Computed values

Cu3Au (Pm-3m), slip by 1/2[1-10] on (111), between atomic planes 2.22 Å apart, under 3% tensile strain along the plane's normal, counting the work against that constant stress
functional: RPBE on r2SCAN geometries
remark: not checked against measurements
unstable stacking fault energy (also relaxed sideways): 161 mJ/m²

ZnSe (F-43m, no. 216), 1/6[11-2](111) slip, in the glide set, with 2×10²⁰ free holes per cm³
functional: HSE06 on r2SCAN geometries
remark: not checked against measurements
unstable stacking fault energy (relaxed only along the normal): 666 mJ/m²
fault energy after the whole slip (relaxed only along the normal): 12.5 mJ/m²